Task: estimate the RPBE//r2SCAN+rVV10 result for the etch step *OH + *OH → *O + H2O(g) (H2O forming from OH and a neighbouring OH; once the site has reacted with 2 HF) on pristine monoclinic ZrO2(001) (computational cell spanning 1.07 nm² in the surface plane) (remark: not checked against measurements; other bonds change too; the initial surface may have a lower form; the surface is metastable, as it has a lower form).
Answer: reaction energy (to the separated products, at the best site found) 1.20 eV

Q: What does optB88-vdW//rev-vdW-DF2 give for the H-elimination step cyclo[CCH(O)CH2CH2CHCHCH2CH2]* → cyclo[CCH(O)CH2CH2CCHCH2CH2]* + H* on an Rh(100) slab (remark: not checked against measurements)?
A: The reaction energy (each species adsorbed separately) is -0.24 eV.

Q: What does r2SCAN+rVV10 give for the reaction PH2* + H* → PH* + H2(g) (elimination from an adsorbed fragment; the group's H leaves with the other site's H, and its P atom bonds to that site) at two bonded surface atoms (In-PH2 and As-H) on otherwise clean InAs(110) (1.57 nm² cell) (remark: not checked against measurements; the surface rearranged as it relaxed)?
A: The reaction energy (to the separated products) is 0.80 eV, the reaction energy (to the adsorbed products, before desorption) is 0.72 eV and the desorption energy of the gaseous product is 0.08 eV.

Q: What does HSE06-D3(BJ)//r2SCAN+rVV10 give for the etch step (*Cl)(*SbH)GaCl2 → the surface without it + GaCl3(g) (GaCl3 leaving; once the site has reacted with 3 HCl) on clean GaSb(110) surface (simulation cell with a 1.58 nm² cross-section parallel to the surface) (remark: not checked against measurements)?
A: The reaction energy (to the separated products) is 1.66 eV.

Task: estimate the RPBE//rev-vdW-DF2 result for BBr(a) + H(a) → HBr(a) + B(a) on W(110) (remark: not checked against measurements).
Answer: reaction energy (each species adsorbed separately) 1.82 eV

Q: What does r2SCAN+rVV10//rev-vdW-DF2 give for the decomposition of MoOI2* into MoOI* and I* over the Mo/Si-terminated (110) facet of MoSi2 in its tetragonal phase (remark: this method puts whole depositions too far uphill)?
A: The reaction energy (each species adsorbed separately) is 0.38 eV.

Q: What does optB88-vdW//rev-vdW-DF2 give for the surface reaction CHCHCH_ads → C2H2_ads + CH_ads over Ir(100) (remark: not checked against measurements)?
A: The reaction energy (each species adsorbed separately) is -0.52 eV.

Q: What does optB88-vdW//rev-vdW-DF2 give for cleavage of hydrogen from surface-bound MoO(OH)Br2, with MoO2Br2 and H both staying adsorbed, on Mo5Si3(110) terminated by silicon (remark: this method puts whole depositions too far uphill)?
A: The reaction energy (each species adsorbed separately) is 0.12 eV.

Task: estimate the rev-vdW-DF2 result for the reaction NiCp(NO)* → Ni(Cp)* + NO* on Al-terminated NiAl(100) (remark: this method puts whole depositions too far uphill; an adsorbate's ring lies on the surface, and has nearly left its metal).
Answer: reaction energy (each species adsorbed separately) -1.61 eV

Q: What does rev-vdW-DF2 on r2SCAN+rVV10 geometries give for the reaction Al-O + HCl → Al-Cl + H-O of one molecule with one Al-O bond in amorphous phase of Zr2Al2O7 (for one 2.08 Å bond taken as typical, with O (coordinated to 2 Al and 2 Zr, at 91°, 94° and 109° to the bond) displaced from the attacked Al (5-fold coordinated by O)) (remark: the same calculation in r2SCAN+rVV10 missed its lab check on reaction energies; a learned potential made the glass; other bonds change too; the search is unsure in glasses with a metal; the molecule falls apart with no barrier)?
A: The reaction energy (from the free gas and the empty glass, negative if favourable) is 1.99 eV.

Q: What does RPBE//r2SCAN+rVV10 give for the reaction AlHMe2 → AlMe2* + H* (dissociative adsorption) on clean (0001) surface of Co (cell cross-section 0.84 nm² parallel to the surface) (remark: not checked against measurements)?
A: The reaction energy (from the separated reactants to the product) is -1.32 eV and the reaction energy (from the separated reactants to the product, at the best site found) is -1.32 eV.

Task: estimate the RPBE//rev-vdW-DF2 result for the reaction SiH2Cl2* → SiH2Cl* + Cl* on Si-terminated Mo3Si(110) precovered with 3.7 PF3 per nm² (1.35 nm² cell) (remark: not checked against measurements; the layer rearranges into a higher form than its reference, and a lower one may exist; an adsorbed state may be short-lived).
Answer: reaction energy (each species adsorbed separately) -0.17 eV

Task: estimate the RPBE//rev-vdW-DF2 result for the reaction AlH(CH3)2* → Al(CH3)2* + H* on Al-terminated θ-CuAl2(001) precovered with 3.8 (Cp) per nm² (1.83 nm² cell) (remark: this method puts whole depositions too far uphill; the surface itself rearranges; an adsorbed state may be short-lived; the search may have missed a lower arrangement of the layer).
Answer: reaction energy (each species adsorbed separately) 0.73 eV

Q: What does rev-vdW-DF2//r2SCAN+rVV10 give for the etch step (*N)(*O)2SiF + HF(g) → (*O)2SiF2 + *NH (HF breaking the Si-N back bond) on amorphous Si2N2O surface with 1.7 NH2/nm², 3.4 OH/nm² and 3.4 NH/nm² (reactive Si (initial bond lengths to F, O, O, N of 1.59, 1.62, 1.62, 1.70 Å), scission of the 1.70 Å bond, 1.18 nm² supercell) (remark: not checked against measurements; its edge-sharing tetrahedra may be unusually reactive; one patch of a glass that a learned potential made; one site of one small amorphous model; the surface is metastable, as it has a lower form)?
A: The reaction energy (from the separated reactants to the product) is -0.51 eV.

Task: estimate the RPBE//rev-vdW-DF2 result for the reaction TaF5* → TaF4* + F* on Al-terminated Al3Ta(110) precovered with 2.9 I per nm² (1.4 nm² cell) (remark: this method puts whole depositions too far uphill; an adsorbed state may be short-lived).
Answer: reaction energy (each species adsorbed separately) -0.27 eV

Q: What does r2SCAN+rVV10//rev-vdW-DF2 give for the reaction Ti(CH3)2Cp2* → Ti(CH3)2(Cp)* + (Cp)* on Si-terminated TiSi(210) (axes b < c < a) (remark: this method puts whole depositions too far uphill)?
A: The reaction energy (each species adsorbed separately) is -1.10 eV.

Task: estimate the r2SCAN on r2SCAN+rVV10 geometries result for the reaction Sr-O + NH3 → Sr-NH2 + H-O of one molecule with one Sr-O bond in amorphous SrTiO3 (lowest found in a search over such bonds) (remark: the same calculation in r2SCAN+rVV10 missed its lab check on reaction energies; a learned potential made the glass; the search is unsure in glasses with a metal; the attacked bond doesn't fully break).
Answer: reaction energy (from the free gas and the empty glass, negative if favourable) 0.41 eV

Q: What does r2SCAN+rVV10 give for the reaction O-H* + O-Ti(OEt)3* → (O)2Ti(OEt)2* + EtOH (later ligand exchange; following O-H* + Ti(OEt)4 → O-Ti(OEt)3* + EtOH; the grafted Ti is bonded to one O of the surface) on OH-covered a-SiO2 with 4.1 OH sites per nm² (calculated in a cell of 1.45 square nanometers) (remark: not checked against measurements; one patch of a glass that a learned potential made)?
A: The reaction energy (to the separated products, at the best site found) is 0.83 eV.

Task: estimate the r2SCAN+rVV10//rev-vdW-DF2 result for the splitting of surface-bound SiIOCH(CH3)2 into surface-bound SiOCH(CH3)2 and one iodine adatom on the silicon/titanium-terminated (131) face of C54 TiSi2 (a-axis shortest, c-axis longest) (remark: not checked against measurements).
Answer: reaction energy (each species adsorbed separately) -0.26 eV

Q: What does RPBE//r2SCAN+rVV10 give for the reaction O-Ti(NMe2)3* → O-Ti(NMe2)(NMeCH2)* + HNMe2 (hydrogen transfer between ligands; following O-H* + Ti(NMe2)4 → O-Ti(NMe2)3* + HNMe2; the grafted Ti is bonded to one O of the surface) on hydroxylated anatase TiO2(001) with 4.7 terminal OH/nm² (cell cross-section 1.28 nm² parallel to the surface) (remark: not checked against measurements; the starting surface has a lower form)?
A: The reaction energy (to the separated products) is 1.48 eV, the reaction energy (to the separated products, at the best site found) is 1.16 eV, the reaction energy (to the adsorbed products, before desorption) is 0.95 eV and the desorption energy of the gaseous product is 0.53 eV.

Task: estimate the HSE06-D3(BJ)//r2SCAN+rVV10 with a CCSD(T) cluster correction result for the etch step (*Si)SiF3 → *SiF + SiF2(g) (SiF2 leaving; once the site has reacted with 2 HF) on Si(110) with a monolayer of H (one on each outermost Si atom) (computational cell spanning 1.25 nm² in the surface plane) (remark: r2SCAN+rVV10 missed its lab check on desorption; may include the relief of strain in an etched pit).
Answer: reaction energy (to the separated products) 0.95 eV and desorption energy of the gaseous product 0.33 eV

Q: What does rev-vdW-DF2 give for the reaction Ni(tmeda)Cl2* + Al(CH3)3* → Ni(tmeda)Cl* + Al(CH3)3Cl* on Ni(111) (tmeda: tetramethylethylenediamine) (remark: this method puts whole depositions too far uphill; a bond is so stretched that an adsorbate may be little more than its pieces)?
A: The reaction energy (each species adsorbed separately) is -1.03 eV.

Q: What does RPBE//r2SCAN+rVV10 give for the etch step *TaF3 + *F → TaF4(g) (the Ta is an adatom, and takes F from the terrace) on (110) surface of tantalum carrying 7.3 F per nm² on the terrace (simulation cell with a 1.23 nm² cross-section parallel to the surface) (remark: not checked against measurements; its electronic state is in doubt; the open-shell product is less sure)?
A: The reaction energy (to the separated products) is 1.19 eV.

Task: estimate the rev-vdW-DF2 result for the reaction Al(CH3CH(CH2)CH3)(acac)* → Al(acac)* + CH3CH(CH2)CH3* on Al-terminated Ni2Al3(10-11) (acac: acetylacetonate) (remark: this method puts whole depositions too far uphill).
Answer: reaction energy (each species adsorbed separately) 0.31 eV

Q: What does optB88-vdW//rev-vdW-DF2 give for CH3CCH(ads) → CH3CC(ads) + H(ads) on Al-terminated D023-ZrAl3(110) (remark: not checked against measurements)?
A: The reaction energy (each species adsorbed separately) is 0.72 eV.

Task: estimate the rev-vdW-DF2 result for the reaction HfCpCl3* + SiCl3* → HfCpCl2* + SiCl4* on Si-terminated HfSi(210) (axes b < c < a) (remark: this method puts whole depositions too far uphill).
Answer: reaction energy (each species adsorbed separately) 1.93 eV

Q: What does optB88-vdW//rev-vdW-DF2 give for breakdown of AlH2(CH3) already adsorbed on Al/Ru-terminated RuAl(110) into AlH2* and CH3* (remark: this method puts whole depositions too far uphill; a bond is so stretched that an adsorbate may be little more than its pieces)?
A: The reaction energy (each species adsorbed separately) is 0.85 eV.

Q: What does r2SCAN+rVV10//rev-vdW-DF2 give for HN(CH3)2* dissociating to N(CH3)2* + H* on Al/Cu-terminated η2-CuAl(001) (b < c < a) (remark: not checked against measurements)?
A: The reaction energy (each species adsorbed separately) is 0.21 eV.

Task: estimate the optB88-vdW//rev-vdW-DF2 result for dissociation of adsorbed Ru(cyclo[CH2CHCHCHCHCH])(CO)3 into Ru(CO)3* and cyclo[CH2CHCHCHCHCH]* on Ru(10-11) (remark: this method puts whole depositions too far uphill; an adsorbate's ring lies on the surface, and has nearly left its metal; a ligand is bound by another atom than usual).
Answer: reaction energy (each species adsorbed separately) -0.18 eV

Task: estimate the RPBE//rev-vdW-DF2 result for the reaction SiHCl3* → SiHCl2* + Cl* on Si-terminated TaSi2(10-12) precovered with 3.9 N(CH3)2 per nm² (1.53 nm² cell) (remark: not checked against measurements; the layer rearranges into a higher form than its reference, and a lower one may exist).
Answer: reaction energy (each species adsorbed separately) 1.45 eV

Q: What does rev-vdW-DF2//r2SCAN+rVV10 give for the reaction In(CH3)2* → InCH3* + CH3* (decomposition of an adsorbed fragment; the group's CH3 moves to a surface Ga atom that is three or more bonds from its site, and its In atom bonds to a surface As atom that is two bonds from its site) at two bonded surface atoms (Ga-CH3 and As-In(CH3)2) on otherwise adsorbate-free GaAs(110) surface (cell cross-section 1.35 nm² parallel to the surface) (remark: not checked against measurements; the surface rearranged as it relaxed)?
A: The reaction energy (to the product, at the best site found) is -0.18 eV.

Q: What does RPBE//r2SCAN+rVV10 give for the reaction GeCl3* + H* → GeCl2* + HCl(g) (elimination from an adsorbed fragment; the group's Cl leaves with the other site's H) at neighbouring atoms of two dimers in one row (Ge-GeCl3 and Ge-H) on otherwise H-terminated Ge(001)-(2×1) (cell cross-section 2.56 nm² parallel to the surface) (remark: not checked against measurements; the path's product lies well above the lowest)?
A: The reaction energy (to the separated products) is 1.66 eV, the reaction energy (to the adsorbed products, before desorption) is 1.84 eV and the desorption energy of the gaseous product is -0.18 eV.